Calculations on the reaction 2 As (top layer) → As2(g) + a dimer vacancy (desorption of a group V dimer) at the two atoms of one dimer (bare As and bare As) on biaxially strained (+3.0%) clean Si(001)-(2×1) (surface cell area 2.51 nm²) with HSE06-D3(BJ)//r²SCAN+rVV10 (remark: not checked against measurements; no saddle was found) yield an activation energy from the start of the reaction path of 5.62 eV and an overall barrier height, largest energy difference between any state and a later, higher one, counting desorption of 5.66 eV. With PBEsol + Boltzmann transport with a constant mean free path, we obtain for orthorhombic SrSn$_4$ [Cmcm] (at the r2SCAN equilibrium geometry, lattice constants ordered a < c < b) (remark: the same calculation in r2SCAN missed its lab check) an apparent carrier concentration from the magnitude of the mean Hall coefficient at 295 K of 32.7 ×10²² cm⁻³ and a μ$_H$/λ at 295 K (mean free path λ in nm) of 0.135 cm2/V·s. With r²SCAN+rVV10, we obtain for the etch step *TiF2 + HCl(g) → *TiF2-Cl + H (on 1 O) (HCl splitting its H-Cl bond) on fluorinated rutile TiO$_2$(110) (5.2 terminal F/nm², 5.2 bridging F/nm²) (starting coordination of one Ti at the site: 4 O at 1.86, 1.90, 1.90, 2.02 Å + 2 F at 1.97, 1.97 Å, A$_{cell}$ = 1.15 nm²) (remark: sensitive to the slab's thickness; the surface is metastable, as it has a lower form) a net Bader charge on the reacting Ti atom at the saddle point of 2.36 e, a net Bader charge on the reacting O atom at the saddle point of -1.26 e, a net Bader charge on the reacting Cl atom at the saddle point of -0.46 e and a net Bader charge on the reacting H atom at the saddle point of 0.55 e. With RPBE//r²SCAN+rVV10, we obtain for the reaction Al* + 3 F* + 2 Hhfac(g) → Al vacancy + AlF(hfac)2(g) + 2 HF(g) at a top Al atom (originally bonded to 5 F) on fivefold-coordinated site on the α-AlF$_3$ (01$\bar{1}$2) surface (surface unit cell of 1.92 nm²) (remark: r2SCAN+rVV10 missed its lab check on which materials etch) an overall reaction energy per atom removed of 2.77 eV. Calculations on *CH$_2$CHCH$_2$ → *CH$_2$CCH$_2$ + *H over Mo(321) with harmonic transition-state theory on optB88-vdW//rev-vdW-DF2 (remark: the same calculation in rev-vdW-DF2 missed its lab check on barriers) yield a log10 of the forward rate constant in s⁻¹ at 200 °C of 3.7, a log10 of the forward rate constant in s⁻¹ at 300 °C of 5.3, a log10 of the forward rate constant in s⁻¹ at 400 °C of 6.4 and a log10 of the reverse reaction rate per site in s⁻¹ at unit coverages and 300 °C of 4.3. With r²SCAN+rVV10, we obtain for one antimony atom on free-standing monolayer 1H-MoTe$_2$ with oxygen in place of one tellurium of the upper face (relaxed adsorption configuration, approached from below) a QTAIM charge of Sb of 0.04 e, a Hirshfeld-partitioned spin magnetization on Sb of 2.21 μB, a total magnetisation of 3 μB and a nearest-neighbour Sb–Te distance of 3.37 angstrom. With RPBE//r²SCAN+rVV10, we obtain for the reaction Al* + F* + Zn(C2H5)2(g) → Al(C2H5)* + ZnF(C2H5)(g) at a top Al atom (originally bonded to 4 F and 2 O) on amorphous AlOF (in a rebuilt form of the surface, 1.39 nm² cell) (remark: not checked against measurements; one site of one small amorphous model) a ligand-uptake reaction energy of 1.23 eV. Calculations on an O atom (bonded to 3 In; 2.94 Å from the defect) at interstitial H (charge -1; as a hydroxyl; nearest metals In at 2.5 Å, In at 2.6 Å, In at 2.6 Å, In at 2.7 Å and In at 3.0 Å) in a-InZnO (In:Zn = 5:1) with r2SCAN (remark: not checked against measurements; a learned potential made the glass; it may ionize in a larger cell; metals trap two of the electrons, and in HSE06 such forms are almost never as stable as charge +1; includes a lasting rearrangement of the glass; without the cell's charged background, about 0.2 eV higher per unit of positive charge; with the core hole its sign may differ) yield an initial-state O 1s core-level shift (CLS) from the mean O binding energy in the defect-free film of -0.42 eV and a defect-induced initial-state shift in the O 1s binding energy of the same atom of -0.07 eV. Calculations on $\mathrm{W_{Hf}}$ in monoclinic ordered Hf$_{0.5}$Zr$_{0.5}$O$_2$ [Pc] (atomically ordered alloy, global-minimum geometry for each charge state q) with HSE06 (remark: not checked against measurements) yield a P$_{min}$ (q = +2, E$_F$ at VBM), lowest principal value of the elastic dipole tensor P$_{ij}$ (P > 0 for expansion) of -10.6 eV, a second-largest principal value of the elastic dipole tensor P$_{ij}$ at q = +2 with the Fermi level at the valence band edge (positive sign for expansion) of -7.2 eV and a largest principal value of the elastic dipole tensor in charge state +2 with the Fermi level at the VBM (positive for lattice expansion) of 1.2 eV. With transition-state theory on rev-vdW-DF2//r²SCAN+rVV10, we obtain for the reaction HfCp(NMe2)3 → Hf(C5H5)(NMe2)2* + NMe2* (HfCp(NMe2)3 = (cyclopentadienyl)tris(dimethylamido)hafnium) at a full inhibitor layer of iodoethane (bound by EtI → C2H4* + I* + ½ H2; 2.5 per nm²) on bare (0001) face of ruthenium (1.57 nm² periodic slab, gas held at 10 Pa) (remark: not checked against measurements; from a constrained structure, not a true saddle; the inhibitors move aside, over an unknown barrier; with estimated vibrations) a log10 k$_{fwd}$ (k$_{fwd}$ in s⁻¹, adsorbed reactant) at 250 °C of -16.3. With RPBE//r²SCAN+rVV10, we obtain for the reaction Zn* + 2 F* + HBr(g) → Zn vacancy + ZnFBr(g) + HF(g) at a top Zn atom (originally bonded to 4 F and 1 O) on fluorinated wurtzite ZnO(10$\bar{1}$0) with 11.9 F/nm² (surface unit cell of 1.34 nm²) (remark: r2SCAN+rVV10 missed its lab check on which materials etch; the surface is metastable, as it has a lower form) an overall reaction energy per atom removed of 0.61 eV. Calculations on the reaction O-H* + HfCp(NMe2)3 → O-Hf(C5H5)(NMe2)2* + HNMe2 (HfCp(NMe2)3 = (cyclopentadienyl)tris(dimethylamido)hafnium) at a full inhibitor layer of trimethoxy(propyl)silane (bound by Si(nPr)(OMe)3 + H* → SiC5H13O2* + CH4O; 2.8 per nm²) on a-SiO$_2$ slab with 4.1 surface OH per nm² (1.45 nm² periodic slab, gas held at 10 Pa) with transition-state theory on optB88-vdW//r²SCAN+rVV10 (remark: not checked against measurements; a higher saddle may lie on the way; a spectator ligand has slipped on or left its metal; no saddle was found; one patch of a glass that a learned potential made; the products lie above the transition state; the slab has a lower form; with estimated vibrations) yield a log10 of the site-normalised net rate (s⁻¹) at 150 °C, parallel reactions not considered of -31.5, a log10 of the site-normalised net rate (s⁻¹) at 250 °C, parallel reactions not considered of -26.3 and a log10 of the site-normalised net rate (s⁻¹) at 350 °C, parallel reactions not considered of -22.7. Calculations on an N vacancy near the interface of Si3N4 on the polar faces of Al0.25Ga0.75N (3.7 Å into the amorphous Si3N4 from interface 2, the N face, (000-1), of Al0.25Ga0.75N against Si3N4, at a site bonded to 3 Si) with HSE06 (remark: one site in one model; includes a wider rearrangement of the stack; the carrier is trapped on other atoms nearby; not converged with the cell's size; this method missed its lab check) yield a trap energy E$_T$ − E$_V$ for the 0/-1 transition, with respect to the Al$_{0.25}$Ga$_{0.75}$N valence band of 1.94 eV, a (0/-1) charge transition level below the CBM of Al$_{0.25}$Ga$_{0.75}$N of 1.78 eV, a 0/-1 CTL referenced to the VBM of amorphous Si$_3$N$_4$ of 1.30 eV and a trap level (0/-1) below E$_C$ of a-Si$_3$N$_4$ of 3.14 eV. With LAK ΔSCF on r²SCAN geometries, we obtain for an O atom (bonded to 2 Hf at 2.15 to 2.26 Å and 3 W at 2.20 to 2.58 Å; 1.6 Å into the amorphous HfO2 from the electrode's outer plane) in a stack of pair of W(110) electrodes separated by amorphous HfO$_2$ (remark: atoms' shifts narrowly missed their lab check; one small model of the interface; the stack has a lower, rebuilt form; the shift's zero is unsure by a few tenths of an eV) an O 1s core-level shift with respect to the mean binding energy in a-HfO$_2$ 3–5.5 Å from the metal of 0.49 eV. With harmonic transition-state theory on RPBE//rev-vdW-DF2, we obtain for the bimolecular surface step from Al(N(CH₃)₂)3* + TiI₄* to Al(N(CH₃)₂)3I* + TiI₃* on Al₃Ti(110) terminated by Al atoms (remark: close to its periodic image, so may depend on the cell's size; only an estimate, as no saddle converged) a 200 °C forward rate constant per site at unit coverages, log10(k/s⁻¹) of -0.6, a 300 °C forward rate constant per site at unit coverages, log10(k/s⁻¹) of 1.8, a 400 °C forward rate constant per site at unit coverages, log10(k/s⁻¹) of 3.4 and a log10 of the reverse reaction rate per site in s⁻¹ at unit coverages and 300 °C of 6.6. With PBE0-D3(BJ)/SMD//B3LYP-D4, we obtain for HO$_2$⁻-mediated Ge–H bond oxidation of the SiGe model cluster Ge(GeH$_3$)$_2$(SiH$_3$)–H in aqueous solution (etchant conc. 1 M, single-step oxidation, 3 added explicit H₂O) (remark: this method missed its lab check) a free energy of the pre-reaction complex with respect to the isolated reactants at 25 °C of 13.8 kJ/mol, a free-energy barrier from the separated reactants for formation of the Ge–O and H–O bonds with cleavage of the Ge–H and O–O bonds at 25 °C of 101.7 kJ/mol and a Gibbs free energy of the product complex relative to the separated reactants at 25 °C of -330.8 kJ/mol. Calculations on the aqueous cleavage of the Si-F bond of Si(OSiH3)(OH)2-F (a cluster model of fluorinated SiO2) by acid hydrolysis with H3O⁺ (explicit solvation by 3 further H2O, 1 mol dm⁻³ etchant, by an associative mechanism) with PBE0-D3(BJ)/SMD//B3LYP-D4 (remark: this method missed its lab check; the change with temperature is unreliable; probably too high, as the hydronium must stay beside the bond) yield a log10(k$_{Eyring}$/s⁻¹) per bond at 80 °C with 1 mol/L etchant of -3.8 and a log10(k$_{Eyring}$/s⁻¹) per bond at 160 °C with 1 mol/L etchant of -2.7. Calculations on Se on O's site in alpha-Al2O3 [R-3c] (net spin 0 μB at charge +6 and 1 μB at charge +5) with r2SCAN (remark: it has rearranged away from the named sites; an unsure charge correction; one charge would lose its carrier to a band; such barriers missed their lab check, and real ones can be far lower) yield an E$_b$,p (classical, CC diagram, q = +5 before capture) of 0.78 eV and a Marcus barrier height for hole trapping at the defect with charge +5 of 0.76 eV. Calculations on gaseous AlH(NH2)2⁺ (doublet, cation of: diamidohydridoaluminium) with ωB97X-D3(BJ) yield a centre-to-ligand Al–H distance of 1.548 angstrom, a minimum Al–N distance between central atom and ligand of 1.744 angstrom, a longest Al(center)–N(ligand) distance of 1.942 angstrom, a smallest ∠(H–Al–N) of 116 degrees, a θ$_{max}$(H–Al–N) of 140 degrees and a nitrogen–aluminum–nitrogen angle of 104 degrees. With optB88-vdW on rev-vdW-DF2 geometries, we obtain for an ordered monolayer of the alkene C8H7F9 (Si-H* + R-CH=CH2 → Si-CH2CH2R*, R = 1H,1H,2H,2H-perfluorohexyl) on Si(100)-(2×1):H with one H per dimer Si (remark: not checked against measurements; a small difference, which magnifies errors) a ΔE$_{rxn}$ per additional molecule for a coverage change from 2.26 to 3.38 nm⁻² (exothermic if negative) of -2.2 eV. With ωB97X-D3(BJ), we obtain for the homogeneous gas reaction in which Mo(CO)₅ oxidatively adds CH₄ to afford MoH(CH₃)(CO)₅ an entropy of activation at 298 K and 1 bar (singlet pathway, from separated reactants) of -120.4 J/(mol K) and a ΔZPVE from the separated reactants to the singlet TS of -5.6 kJ/mol. With r²SCAN-D4//ωB97X-D3(BJ), we obtain for the F⁻ + TaF$_4$·THF channel in gas-phase DEA to the adduct TaF$_5$·THF (thf: tetrahydrofuran) (remark: not checked against measurements) a thermodynamic threshold energy at 0 K of 3.17 eV. With HSE06 on r²SCAN geometries, we obtain for a Ga atom (bonded to 4 O; 3.42 Å from the defect) at interstitial H (charge -1; as H on metal; nearest metals Ga at 1.6 Å, Ga at 2.5 Å, Zn at 2.8 Å, Zn at 2.9 Å and Zn at 3.4 Å) in amorphous InGaZnO_x (In/Ga/Zn molar ratio 1/3/2) (remark: such values missed their lab check; a learned potential made the glass; usually not the lowest form at this charge; includes a lasting rearrangement of the glass) a ⁷¹Ga C_Q of -9.3 MHz. With transition-state theory on ωB97M(2)//PBE0-D3(BJ), we obtain for the gas-phase reaction SnCl3(NEt2) → SnHCl3 + EtN=CHMe (remark: not checked against measurements) a lg(k∞/s⁻¹) at T = 200 °C of -12.2, a lg(k∞/s⁻¹) at T = 300 °C of -7.7 and a lg(k∞/s⁻¹) at T = 400 °C of -4.6. Calculations on a Ga atom (bonded to 4 O at 1.79 to 1.94 Å) in low-density amorphous InGaZnO$_4$ (4.75 g/cm³) (pristine structure from quench run 5) with LAK on r²SCAN geometries (remark: such values missed their lab check; a learned potential made the glass; the sign means little, as η is near 1) yield a ⁷¹Ga C_Q of 22.6 MHz. With HSE06 (partly with r²SCAN force constants) + T-matrix and Boltzmann transport, we obtain for Ta on B's site in BN [F-43m] (charge +2, no free-carrier scattering) (remark: the same calculation in r2SCAN missed its lab check on dopants that give free carriers; the defect's scattering is probably a little low; from a small supercell, whose images affect the defect strongly) a defect density threshold for 10% suppression of κ$_{ph}$ at T = 300 K of 2.2e+18 cm⁻³ and a defect density threshold for 50% suppression of κ$_{ph}$ at T = 300 K of 3.2e+19 cm⁻³. With r²SCAN+rVV10, we obtain for the etch step *Zr + *OH + HCl(g) → *Zr-Cl + H2O(g) (HCl turning OH into H2O; once the site has reacted with 1 HCl) on bare ($\bar{1}$11) surface of monoclinic ZrO$_2$ (surface unit cell of 1.33 nm²) (remark: other bonds change too) a length of the newly formed Zr-Cl bond in the product of 2.59 angstrom. With PBEsol, we obtain for interstitial Na in CaF2 [Fm-3m] (in the lowest form on its migration path) (remark: not checked against measurements) a relaxation volume (charge state +1, electron reservoir at the VBM) of 9.4 Å3 and an Ω$_{rel}$ for q = +1 with E$_F$ at the conduction-band minimum of 20.2 Å3. Calculations on the dissociation of cyclo[CH(SiH$_3$)CHCHCHCH]* into cyclo[CH(SiH$_2$)CHCHCHCH]* and H* on Sc/Si-terminated ScSi(010) (c < a < b setting) with harmonic transition-state theory on optB88-vdW//rev-vdW-DF2 (remark: the same calculation in rev-vdW-DF2 missed its lab check on barriers; the program warned about an electronic state) yield a log10 of the forward rate constant in s⁻¹ at 200 °C of 10.8, a log10 of the forward rate constant in s⁻¹ at 300 °C of 11.3, a log10 of the forward rate constant in s⁻¹ at 400 °C of 11.7, a log10 of the reverse reaction rate per site in s⁻¹ at unit coverages and 300 °C of 9.2 and a log10 of the fraction of gas-phase collisions with the surface that lead to reaction at 300 °C of 0.0. Calculations on the reaction CoCp(CO)2* + H* → Co(CO)2* + CpH* on Si-terminated CoSi2(111) with RPBE//rev-vdW-DF2 (remark: this method puts whole depositions too far uphill) yield a ΔE$_{rxn}$ (species adsorbed separately) of -0.83 eV. Calculations on AlBr$_2$Cl on the Al/Sc-terminated (111) surface of Al$_3$Sc with detailed balance with unit sticking on rev-vdW-DF2 (remark: this method missed its lab check on binding energies) yield a common logarithm of the desorption rate coefficient k$_{des}$ in s⁻¹ at 200 °C of -4.0, a common logarithm of the desorption rate coefficient k$_{des}$ in s⁻¹ at 300 °C of -0.5 and a common logarithm of the desorption rate coefficient k$_{des}$ in s⁻¹ at 400 °C of 1.9. Calculations on an H atom (neighbours In at 1.76 Å (which has 4 O); nearest O at 2.83 and 2.96 Å) at an O vacancy holding one H (charge -1; as H on metal; the missing O was bonded to 3 In; nearest metals In at 2.1 Å, In at 2.4 Å, In at 2.5 Å, In at 3.2 Å and In at 3.6 Å) in amorphous In2O3 with LAK on r²SCAN geometries (remark: such values missed their lab check, which had only other elements; a learned potential made the glass; it may ionize in a larger cell; metals trap two of the electrons, and in HSE06 such forms are almost never as stable as charge +1; includes a lasting rearrangement of the glass) yield an electric quadrupole coupling constant C_Q of the ²H nucleus of 0.060 MHz and a quadrupole asymmetry parameter η of 0.06.